First-principles data

When CuInZrSe3 [Cmcm] is calculated with DFT (r2SCAN), the nearest-neighbour Cu–Se distance is 2.40 Å, the nearest-neighbour Zr–Se distance is 2.72 Å and the nearest-neighbour In–Se distance is 3.23 Å.

When tetragonal InSr4Zn3 [I4/mmm, No. 139] is calculated with DFT (r2SCAN), the nearest-neighbour Sr–Zn distance is 3.37 Å and the nearest-neighbour Sr–In distance is 3.43 Å.

We ran r²SCAN+U on CsIn2NpCl6 [R3] and found that its nearest-neighbour Np–Cl distance is 2.73 Å, its nearest-neighbour In–Cl distance is 3.00 Å and its nearest-neighbour Cs–Cl distance is 3.40 Å.

We ran DFT (r2SCAN) on MoNi3Pd3 [P63/m] and found that its first-neighbor distance r(Ni–Ni) is 2.54 Å, its nearest-neighbour Ni–Pd distance is 2.55 Å and its nearest-neighbour Mo–Pd distance is 2.57 Å.

We ran DFT (r2SCAN) on Sr2Ag4InGe3 [P-4m2] and found that its nearest-neighbour Ag–Ge distance is 2.57 Å, its nearest-neighbour Ag–In distance is 2.77 Å and its nearest-neighbour Sr–Ge distance is 3.38 Å.

When CaLa2Se4 [P2/m] is calculated with r²SCAN+rVV10, the nearest-neighbour Ca–Se distance is 2.96 Å and the nearest-neighbour La–Se distance is 2.98 Å.

When monoclinic BrCl2LiSr [P21/m, No. 11] is calculated with r²SCAN+rVV10, the nearest-neighbour Li–Cl distance is 2.45 Å, the nearest-neighbour Li–Br distance is 2.61 Å and the nearest-neighbour Sr–Cl distance is 2.91 Å.

When rhombohedral Cl18Cs2Nb6Sn [R-3, No. 148] is calculated with r²SCAN+rVV10, the nearest-neighbour Nb–Cl distance is 2.46 Å, the nearest-neighbour Sn–Cl distance is 2.83 Å and the nearest-neighbour Cs–Cl distance is 3.47 Å.

When monoclinic I4K2RbTl [P2/m, No. 10] is calculated with r²SCAN+rVV10, the nearest-neighbour K–I distance is 3.48 Å, the nearest-neighbour Tl–I distance is 3.53 Å and the nearest-neighbour Rb–I distance is 3.59 Å.

We ran r²SCAN+rVV10 on monoclinic AuHRb3 [P21/m, No. 11] and found that its nearest-neighbour Rb–H distance is 2.86 Å and its nearest-neighbour Rb–Au distance is 3.39 Å.

When tetragonal FeMoTa4 [P4/mmm, No. 123] is calculated with DFT (r2SCAN), the nearest-neighbour Ta–Fe distance is 2.70 Å and the nearest-neighbour Ta–Mo distance is 2.75 Å.

When orthorhombic AuSnTe [Pca21, No. 29] is calculated with r²SCAN+rVV10, the nearest-neighbour Au–Sn distance is 2.75 Å and the nearest-neighbour Au–Te distance is 2.84 Å.

We ran r²SCAN+rVV10 on Tl3Ac2NpS6 [C2/m] and found that its nearest-neighbour Np–S distance is 2.83 Å, its nearest-neighbour Ac–S distance is 2.98 Å and its nearest-neighbour Tl–S distance is 3.22 Å.

When monoclinic Br2HgIK [P21/m, No. 11] is calculated with r²SCAN+rVV10, the nearest-neighbour Hg–Br distance is 2.58 Å, the nearest-neighbour Hg–I distance is 2.70 Å and the nearest-neighbour K–Br distance is 3.29 Å.

When orthorhombic Fe2Pd2PtRh [Pmc21, No. 26] is calculated with DFT (r2SCAN), the nearest-neighbour Fe–Rh distance is 2.52 Å, the nearest-neighbour Fe–Pt distance is 2.57 Å and the nearest-neighbour Fe–Pd distance is 2.58 Å.

When monoclinic Rh2Ti2Zn3 [C2/m, No. 12] is calculated with DFT (r2SCAN), the first-neighbor distance r(Zn–Zn) is 2.46 Å and the nearest-neighbour Ti–Rh distance is 2.53 Å.

We ran DFT (r2SCAN) on monoclinic Co2Fe5Ni3 [C2/m, No. 12] and found that its nearest-neighbour Fe–Ni distance is 2.38 Å and its nearest-neighbour Fe–Co distance is 2.43 Å.

We ran DFT (r2SCAN) on monoclinic BiFO2Sn [P21/m, No. 11] and found that its nearest-neighbour Sn–O distance is 2.18 Å, its nearest-neighbour Bi–O distance is 2.20 Å and its nearest-neighbour Bi–F distance is 2.43 Å.

When triclinic NiO2Te [P1, No. 1] is calculated with r²SCAN+U, the nearest-neighbour Te–O distance is 1.91 Å and the nearest-neighbour Ni–O distance is 1.97 Å.

When triclinic C15H15F3N2O2S [P-1, No. 2] is calculated with r²SCAN+rVV10, the nearest-neighbour H–N distance is 1.02 Å, the nearest-neighbour C–H distance is 1.08 Å, the nearest-neighbour C–O distance is 1.23 Å, the nearest-neighbour C–N distance is 1.33 Å, the nearest-neighbour C–F distance is 1.34 Å and the first-neighbor distance r(C–C) is 1.36 Å.

We ran DFT (r2SCAN) on tetragonal Nb6NiPd [I4/mmm, No. 139] and found that its first-neighbor distance r(Nb–Nb) is 2.79 Å, its nearest-neighbour Nb–Ni distance is 2.79 Å and its nearest-neighbour Nb–Pd distance is 2.79 Å.

We ran r²SCAN+rVV10 on TlAgSeCl6 [P312] and found that its nearest-neighbour Se–Cl distance is 2.43 Å, its nearest-neighbour Ag–Cl distance is 2.72 Å and its nearest-neighbour Tl–Cl distance is 3.10 Å.

We ran DFT (r2SCAN) on Co2MnSe4 [C2/m] and found that its nearest-neighbour Co–Se distance is 2.38 Å and its nearest-neighbour Mn–Se distance is 2.60 Å.

When Ta2VPtN [P4/mmm] is calculated with DFT (r2SCAN), the nearest-neighbour V–N distance is 2.00 Å, the nearest-neighbour Ta–N distance is 2.10 Å and the nearest-neighbour Ta–Pt distance is 2.89 Å.

When tetragonal AcMnO4 [I41/amd, No. 141] is calculated with r²SCAN+U, the nearest-neighbour Mn–O distance is 1.69 Å and the nearest-neighbour Ac–O distance is 2.56 Å.

When ZrNiRhPt [Pmmm] is calculated with DFT (r2SCAN), the nearest-neighbour Ni–Pt distance is 2.72 Å and the nearest-neighbour Zr–Rh distance is 2.72 Å.

When monoclinic CdO2RbTl [C2/m, No. 12] is calculated with r²SCAN+rVV10, the nearest-neighbour Cd–O distance is 2.14 Å, the nearest-neighbour Tl–O distance is 2.37 Å and the nearest-neighbour Rb–O distance is 2.68 Å.

We ran r²SCAN+rVV10 on monoclinic C12H18N2O4 [P21, No. 4] and found that its nearest-neighbour C–H distance is 1.08 Å, its nearest-neighbour C–O distance is 1.21 Å, its nearest-neighbour C–N distance is 1.39 Å and its first-neighbor distance r(N–N) is 1.40 Å.

When CaTi4S8 [R-3m] is calculated with DFT (r2SCAN), the nearest-neighbour Ti–S distance is 2.42 Å and the nearest-neighbour Ca–S distance is 2.67 Å.

When orthorhombic BiS5SnSr2 [Cmc21, No. 36] is calculated with r²SCAN+rVV10, the nearest-neighbour Sn–S distance is 2.43 Å, the nearest-neighbour Bi–S distance is 2.59 Å and the nearest-neighbour Sr–S distance is 3.02 Å.

We ran DFT (r2SCAN) on orthorhombic Ba3H5I [Cmcm, No. 63] and found that its nearest-neighbour Ba–H distance is 2.60 Å, its first-neighbor distance r(H–H) is 2.82 Å and its nearest-neighbour Ba–I distance is 3.62 Å.

We ran r²SCAN+rVV10 on rhombohedral Br8CdCs3In3 [R-3m, No. 166] and found that its nearest-neighbour Cd–Br distance is 2.82 Å, its nearest-neighbour In–Br distance is 3.29 Å and its nearest-neighbour Cs–Br distance is 3.52 Å.